PBEsol run on Cd5Se7Zn2 in R3m, Bi at the Se position (site 3 of 7), 1 out of 21 (remark: doubtful: the moment doesn't fit the electron count, so bands are partly filled on this k-mesh) finished: net spin moment of the cell = 0.750 μB, largest spin moment on one atom = 0.145 μB
HSE12 run on Ba3Pt7B2 in C2/m, C substituting for B, 1 in 6 finished: density of states within about 0.4 eV of the Fermi level = 0.218 states/eV per atom
PBEsol+DMFT run on 1T-HfSe2, Ru at the Hf position, dopant: Ru, 11.1% finished: largest lasting moment of a d shell in the paramagnet = 1.333 μB, largest instantaneous moment of a d shell = 1.897 μB
HSE06 run on InNi3S2Sn in R-3m, Zn at the In position, 1 out of 4 finished: density of states within about 0.4 eV of the Fermi level = 0.288 states/eV per atom
OFR2 run on Al5P3Sb2 in Imm2 finished: hole mass (harmonic mean over directions) = 0.344 m_e
HISS run on (110) AuMoV2 surface in P4/mmm, t_film = 11.0 Å finished: density of states within about 0.2 eV of the Fermi level = 0.795 states/eV per atom
HSE06 run on Au2GaZr, thin film exposing the (110) face, with a thickness of about 9 Å (remark: doubtful: this k-mesh is coarse for a metal) finished: work function = 4.74 eV
PBEsol run on Al2Pd in Fm-3m, Li at the Pd position, 1 out of 8 finished: density of states within about 0.4 eV of the Fermi level = 0.391 states/eV per atom
r2SCAN-L run on Cd4P7Te in P1, distant dopant pair (remark: doubtful: it includes the strain energy of another functional's geometry) finished: interaction energy of the pair (negative for attraction) = -0.665 eV
WC run on (010) Hg2S3SeZn2 surface in Cm, t_film = 6.0 Å (remark: doubtful: it includes the strain energy of another functional's geometry) finished: surface energy = 0.40 J/m²
PBEsol run on ErAl3B4O12 in R32, neutral B vacancy (site 1 of 2), 40-atom cell finished: net spin moment of the cell = 9 μB, largest spin moment on one atom = 2.880 μB
MACE-MPA-0 (machine-learned potential) run on (111) vacancy-ordered double perovskite I6PdRb2 surface, t_film = 12.8 Å finished: surface energy = 0.03 J/m²
PBEsol run on (100) As3Ga2In surface in C2, t_film = 6.1 Å finished: ionization potential = 4.90 eV
r2SCAN+rVV10 run on Pb8S5Se3 in Pm, neutral Pb-on-S antisite defect (site 1 of 5), pure-element reservoirs, 32-atom supercell (remark: doubtful: it includes the strain energy of another functional's geometry) finished: defect formation energy = 3.39 eV
HSE12s run on Bi2HfPd9 in P4/mmm, neutral N interstitial, supercell size: 24 atoms finished: density of states within about 0.4 eV of the Fermi level = 0.347 states/eV per atom
LDA run on AsBrCd3Cl2 in Pm, neutral Br monovacancy, pure-element reservoirs, 28-atom supercell (remark: doubtful: it includes the strain energy of another functional's geometry) finished: defect formation energy = 3.57 eV